DFT-PBEsol run on cubic Mg₂OsH₆ [Fm3̄m], +2% biaxial strain in the (111) plane, other dimensions held finished: lowest Γ-point phonon frequency excluding acoustic modes (imaginary reported as negative) = 155.5 cm⁻¹
MACE-MPA-0 (machine-learned potential) run on TaAlCo6 [P-6m2] finished: lowest Γ-point phonon frequency excluding acoustic modes (imaginary reported as negative) = 76.30 cm⁻¹
PET-OMat-S (machine-learned potential) run on cubic BaSb₂ [Pa3̄] finished: lowest Γ-point phonon frequency excluding acoustic modes (imaginary reported as negative) = -27.71 cm⁻¹
DFT-r2SCAN run on hexagonal Ti (titanium) [P6/mmm], +3% biaxial strain in the (10-10) plane finished: lowest Γ-point phonon frequency excluding acoustic modes (imaginary reported as negative) = 131.6 cm⁻¹
SevenNet-0 (machine-learned potential) run on monoclinic InAsOF₅ [C2/m] finished: lowest Γ-point phonon frequency excluding acoustic modes (imaginary reported as negative) = 26.41 cm⁻¹
PET-OMat-S (machine-learned potential) run on cubic Li₂AgPb [F4̄3m] finished: lowest Γ-point phonon frequency excluding acoustic modes (imaginary reported as negative) = 102.2 cm⁻¹
PET-OMat-S (machine-learned potential) run on Ti3NbCo8 [P-4m2] finished: lowest Γ-point phonon frequency excluding acoustic modes (imaginary reported as negative) = 35.52 cm⁻¹
SevenNet-l3i5 (machine-learned potential) run on Lu2SiGe [Pmn21] finished: lowest Γ-point phonon frequency excluding acoustic modes (imaginary reported as negative) = 67.85 cm⁻¹